gaseous Ru(CH3)Cp(CO); ωB97X-D3(BJ); molecular dipole moment: 2.62 D
an isolated pair of neutral Rb and Nb atoms, lowest electronic state found, positive if the Nb end is positive; scalar-relativistic r2SCAN; electric dipole moment μ(r = 1.3 Å): 0.06 D; electric dipole moment μ(r = 1.4 Å): -0.09 D; electric dipole moment μ(r = 1.5 Å): -0.41 D; electric dipole moment μ(r = 1.6 Å): -0.83 D; electric dipole moment μ(r = 1.8 Å): -1.84 D; electric dipole moment μ(r = 2 Å): -2.93 D
gaseous Ir(cyclo[C(CHCH3)CHCHCHCH])(cod), cod: 1,5-cyclooctadiene; ωB97X-D3(BJ); molecular dipole moment: 0.73 D
gaseous MoO(OSi(CH3)(OSiH3)2)(OH)Br2; ωB97X-D3(BJ); molecular dipole moment: 3.82 D
gaseous Zr(C9H20N3)2Cl2 (C9H20N3 has SMILES CCN=C([N-]C(C)(C)C)N(C)C), from the crystal with space group P21/c, 4 formula units per primitive cell, an ordered model of a disordered crystal; rev-vdW-DF2; molecular dipole moment: 7.44 D; average zirconium–chlorine bond length: 2.433 Å; average zirconium–nitrogen bond length: 2.235 Å
gaseous Re(OH)4, name: tetrahydroxorhenium; ωB97M-V without VV10//ωB97X-D3(BJ); molecular dipole moment: 0.00 D
gaseous MnCp(CO)2(NH3); PBE0-D3(BJ); dipole moment μ: 5.07 D; HOMO energy, E_HOMO: -5.55 eV; calculated HOMO/LUMO gap, ΔEH-L: 4.66 eV; E_ZPVE: 374.0 kJ/mol; standard absolute molar entropy, 298 K: 430 J/(mol K); wavenumber of the strongest IR-active mode in the harmonic approximation: 1993 cm⁻¹
gaseous Ca(dmae)2, dmae: 2-dimethylaminoethoxo; PBE0-D3(BJ); dipole moment μ: 4.69 D; HOMO energy, E_HOMO: -5.81 eV; calculated HOMO/LUMO gap, ΔEH-L: 5.32 eV; E_ZPVE: 752.8 kJ/mol; standard absolute molar entropy, 298 K: 541 J/(mol K); wavenumber of the strongest IR-active mode in the harmonic approximation: 1168 cm⁻¹
gaseous InF, name: indium monofluoride; ωB97M-V without VV10//ωB97X-D3(BJ); molecular dipole moment: 3.27 D
gaseous Cu(acac)2, acac: acetylacetonate; ωB97X-D3(BJ); molecular dipole moment: 0.00 D
gaseous Cu2C10H18O4, the dimer of Cu(O2CtBu), from the crystal with space group P-1, 10 formula units per primitive cell; rev-vdW-DF2; molecular dipole moment: 0.01 D
neutral Sn atom interacting with a neutral Bi atom in vacuum, lowest electronic state found, positive if the Bi end is positive; scalar-relativistic r2SCAN; electric dipole moment μ(r = 0.9 Å): -0.90 D; electric dipole moment μ(r = 1 Å): -0.02 D; electric dipole moment μ(r = 1.1 Å): 0.14 D; electric dipole moment μ(r = 1.2 Å): 0.25 D; electric dipole moment μ(r = 1.3 Å): 0.26 D; electric dipole moment μ(r = 1.4 Å): 0.20 D
gaseous Zn(iBu)2; PBE0-D3(BJ); dipole moment μ: 0.21 D; HOMO energy, E_HOMO: -6.50 eV; calculated HOMO/LUMO gap, ΔEH-L: 6.26 eV; E_ZPVE: 634.8 kJ/mol; standard absolute molar entropy, 298 K: 465 J/(mol K); wavenumber of the strongest IR-active mode in the harmonic approximation: 3092 cm⁻¹
gaseous Ir(CH3O)(CO)4; ωB97X-D3(BJ); molecular dipole moment: 2.09 D
gaseous [Al(OMe)3]2; PBE0-D3(BJ); dipole moment μ: 0.01 D; HOMO energy, E_HOMO: -7.52 eV; calculated HOMO/LUMO gap, ΔEH-L: 7.19 eV; E_ZPVE: 673.3 kJ/mol; standard absolute molar entropy, 298 K: 659 J/(mol K); wavenumber of the strongest IR-active mode in the harmonic approximation: 1228 cm⁻¹
gaseous HfFCl2, name: dichlorofluorohafnium; ωB97M-V without VV10//ωB97X-D3(BJ); molecular dipole moment: 0.02 D
gaseous Ca(NH2)2; PBE0-D3(BJ); dipole moment μ: 3.89 D; HOMO energy, E_HOMO: -5.48 eV; calculated HOMO/LUMO gap, ΔEH-L: 4.13 eV; E_ZPVE: 121.2 kJ/mol; standard absolute molar entropy, 298 K: 319 J/(mol K); wavenumber of the strongest IR-active mode in the harmonic approximation: 550 cm⁻¹
gaseous LuMe2, name: dimethyllutetium; ωB97M-V without VV10//ωB97X-D3(BJ); molecular dipole moment: 1.72 D
an isolated pair of neutral N and Cd atoms, lowest electronic state found, positive if the Cd end is positive; scalar-relativistic r2SCAN; electric dipole moment μ(r = 0.15 Å): -0.57 D; electric dipole moment μ(r = 0.2 Å): -0.39 D; electric dipole moment μ(r = 0.25 Å): -0.24 D; electric dipole moment μ(r = 0.3 Å): 2.10 D; electric dipole moment μ(r = 0.35 Å): 1.66 D; electric dipole moment μ(r = 0.4 Å): 0.98 D
neutral Mg atom interacting with a neutral Ir atom in vacuum, lowest electronic state found, positive if the Ir end is positive; scalar-relativistic r2SCAN; electric dipole moment μ(r = 0.25 Å): 0.21 D; electric dipole moment μ(r = 0.3 Å): -0.78 D; electric dipole moment μ(r = 0.35 Å): -1.05 D; electric dipole moment μ(r = 0.4 Å): 1.40 D; electric dipole moment μ(r = 0.45 Å): 1.59 D; electric dipole moment μ(r = 0.5 Å): 2.57 D
gaseous Ir(hfac)(CO)2, hfac: hexafluoroacetylacetonato; PBE0-D3(BJ); dipole moment μ: 0.81 D; HOMO energy, E_HOMO: -7.57 eV; calculated HOMO/LUMO gap, ΔEH-L: 4.36 eV; E_ZPVE: 226.3 kJ/mol; standard absolute molar entropy, 298 K: 555 J/(mol K); wavenumber of the strongest IR-active mode in the harmonic approximation: 2123 cm⁻¹
gaseous AlMe(NEtMe), name: (ethylmethylamido)(methyl)aluminium; ωB97M-V without VV10//ωB97X-D3(BJ); molecular dipole moment: 0.52 D
neutral Pd atom interacting with a neutral W atom in vacuum, lowest electronic state found, positive if the W end is positive; scalar-relativistic r2SCAN; electric dipole moment μ(r = 1.5 Å): 0.36 D; electric dipole moment μ(r = 1.6 Å): 1.52 D; electric dipole moment μ(r = 1.8 Å): 1.34 D; electric dipole moment μ(r = 2 Å): 1.10 D; electric dipole moment μ(r = 2.2 Å): 0.82 D
gaseous SeS2, name: selenium disulfide; ωB97M-V without VV10//ωB97X-D3(BJ) (remark: spin-contaminated); molecular dipole moment: 1.25 D